{"formula": "Ni4CaSrAs4", "sg": "C2/m, monoclinic", "case": "(010) facet, 6.1 Å slab", "xc": "DFT (PBEsol)", "density of states within about 0.2 eV of the Fermi energy [states/eV per atom]": 0.596}
{"formula": "Sn2CGe", "sg": "R3m, rhombohedral", "xc": "DFT (PBEsol)", "density of states within about 0.2 eV of the Fermi energy [states/eV per atom]": 0.193, "mean magnitude of the group velocity on the Fermi surface [10⁵ m/s]": 4.476}
{"formula": "L11 CuNi", "case": "(11-20) facet, 4.9 Å slab", "xc": "DFT (PBEsol)", "density of states within about 0.2 eV of the Fermi energy [states/eV per atom]": 1.300, "spin polarization ratio near the Fermi energy [%]": -64.42, "largest atomic spin magnetic moment [μ_B]": 0.444}
{"formula": "molybdenum monocarbide", "case": "(10-10)-oriented slab, with a thickness of about 8 Å", "xc": "PBE+SOC", "density of states within about 0.2 eV of the Fermi energy [states/eV per atom]": 0.398}
{"formula": "3R-niobium diselenide", "case": "freestanding sheet, 4 layers thick", "xc": "rev-vdW-DF2", "remark": "doubtful: the k-mesh, or the interpolation on it, may be too coarse", "density of states within about 0.2 eV of the Fermi energy [states/eV per atom]": 0.916}
{"formula": "MoO2-type technetium dioxide", "case": "(010) facet, 4.8 Å slab", "xc": "revPBE", "density of states within about 0.2 eV of the Fermi energy [states/eV per atom]": 0.501}
{"formula": "Al6NiRu", "sg": "P-6m2, hexagonal", "case": "(11-20) facet, 6.3 Å slab", "xc": "DFT-LDA", "density of states within about 0.2 eV of the Fermi energy [states/eV per atom]": 0.320}
{"formula": "AlNaGe", "sg": "P4/nmm, tetragonal", "case": "(100) facet, 6.2 Å slab", "xc": "DFT (PBE)", "density of states within about 0.2 eV of the Fermi energy [states/eV per atom]": 0.297}
{"formula": "TiIrSi2", "sg": "Pmn21", "xc": "PW91", "density of states within about 0.2 eV of the Fermi energy [states/eV per atom]": 0.529}
{"formula": "FeNi", "sg": "R-3m, rhombohedral", "observed": "Fe0.5Ni0.5 (alloy, Fm-3m): ordered moment = 2.6 μB (for Fe, neutron diffraction and magnetometry)", "xc": "DFT (PBE)", "density of states within about 0.2 eV of the Fermi energy [states/eV per atom]": 0.903, "mean magnitude of the group velocity on the Fermi surface [10⁵ m/s]": 3.445, "spin polarization ratio near the Fermi energy [%]": -61.98, "largest atomic spin magnetic moment [μ_B]": 2.548}
{"formula": "vanadium carbide", "case": "(001)-oriented slab, roughly 8 Å in thickness, outermost V sites occupied by W", "xc": "DFT (PBEsol)", "density of states within about 0.2 eV of the Fermi energy [states/eV per atom]": 0.552}
{"formula": "WCoP", "sg": "Pnma, orthorhombic", "case": "(010) facet, 3.7 Å slab", "xc": "rev-vdW-DF2", "density of states within about 0.2 eV of the Fermi energy [states/eV per atom]": 0.996}
{"formula": "AlSc3", "sg": "P63/mmc, hexagonal", "xc": "r2SCAN meta-GGA", "density of states within about 0.2 eV of the Fermi energy [states/eV per atom]": 1.453}
{"formula": "Ti2SiGe", "sg": "C2/m, monoclinic", "case": "(010) facet, 5.4 Å slab", "xc": "revPBE", "density of states within about 0.2 eV of the Fermi energy [states/eV per atom]": 0.833}
{"formula": "NbTaC2", "sg": "R-3m, rhombohedral", "case": "(11-20) facet, 7.9 Å slab", "xc": "DFT (PBEsol)", "density of states within about 0.2 eV of the Fermi energy [states/eV per atom]": 0.487}
{"formula": "α-ZrSi", "sg": "Pnma", "case": "(001) surface, 10.6 Å film", "xc": "DFT (PBEsol)", "density of states within about 0.2 eV of the Fermi energy [states/eV per atom]": 0.692}
{"formula": "Hf3ZrCN", "sg": "Amm2", "xc": "DFT (PBE)", "density of states within about 0.2 eV of the Fermi energy [states/eV per atom]": 0.504}
{"formula": "GaMg2Li", "sg": "Fm-3m, cubic", "case": "(110) facet, 6.9 Å slab", "xc": "DFT-LDA", "remark": "doubtful", "density of states within about 0.2 eV of the Fermi energy [states/eV per atom]": 0.329}
{"formula": "MgAl4", "sg": "P-1", "case": "(010) surface, 9.4 Å film", "xc": "DFT-LDA", "density of states within about 0.2 eV of the Fermi energy [states/eV per atom]": 0.469}
{"formula": "tetragonal rutile vanadium dioxide", "case": "(001) facet, 5.4 Å slab", "xc": "DFT-LDA", "density of states within about 0.2 eV of the Fermi energy [states/eV per atom]": 0.662}
{"formula": "3R-niobium disulfide", "case": "freestanding sheet, 2 layers thick", "xc": "DFT-LDA", "density of states within about 0.2 eV of the Fermi energy [states/eV per atom]": 0.915}
{"formula": "BiCrS2Br2", "sg": "Pmm2", "xc": "vdW-DF2", "density of states within about 0.2 eV of the Fermi energy [states/eV per atom]": 0.230, "spin polarization ratio near the Fermi energy [%]": 99.82, "largest atomic spin magnetic moment [μ_B]": 3.167}
{"formula": "TiGeSi", "sg": "C2/c, monoclinic", "case": "(001) facet, 4.4 Å slab", "xc": "DFT-LDA", "density of states within about 0.2 eV of the Fermi energy [states/eV per atom]": 0.721}
{"formula": "NiFe2Mn", "sg": "P4/mmm, tetragonal", "case": "(110) facet, 3.4 Å slab", "xc": "DFT (PBE)", "density of states within about 0.2 eV of the Fermi energy [states/eV per atom]": 1.277, "spin polarization ratio near the Fermi energy [%]": -41.07, "largest atomic spin magnetic moment [μ_B]": 3.063}
{"formula": "GaInTe2", "sg": "R-3m, rhombohedral", "xc": "vdW-DF-cx", "density of states within about 0.2 eV of the Fermi energy [states/eV per atom]": 0.441, "mean magnitude of the group velocity on the Fermi surface [10⁵ m/s]": 8.520}
{"formula": "bcc niobium", "case": "(110) facet, 9.2 Å slab", "xc": "DFT (PBE)", "density of states within about 0.2 eV of the Fermi energy [states/eV per atom]": 1.256}
{"formula": "GaIn2S4", "sg": "P3m1, trigonal", "case": "freestanding sheet, 2 layers thick", "xc": "PBE+D3(BJ)", "density of states within about 0.2 eV of the Fermi energy [states/eV per atom]": 0.423}
{"formula": "WTa", "sg": "Cmmm, orthorhombic", "case": "(010) facet, 11.5 Å slab", "xc": "WC", "density of states within about 0.2 eV of the Fermi energy [states/eV per atom]": 0.810}
{"formula": "1T-TiTe2", "sg": "P-3m1", "case": "sheet, 2 layers", "xc": "DFT-LDA", "density of states within about 0.2 eV of the Fermi energy [states/eV per atom]": 0.445}
{"formula": "ω-titanium", "case": "(10-10) facet, 10.6 Å slab", "xc": "DFT (PBE)", "density of states within about 0.2 eV of the Fermi energy [states/eV per atom]": 1.320}
{"formula": "IrW", "case": "(100)-oriented slab, with a thickness of about 11 Å", "xc": "DFT (PBEsol)", "density of states within about 0.2 eV of the Fermi energy [states/eV per atom]": 0.712}
{"formula": "FeSb2", "case": "(010) film, about 13 Å thick, with P for the outermost Sb", "xc": "DFT-LDA", "density of states within about 0.2 eV of the Fermi energy [states/eV per atom]": 0.652, "spin polarization ratio near the Fermi energy [%]": -19.84, "largest atomic spin magnetic moment [μ_B]": 0.661}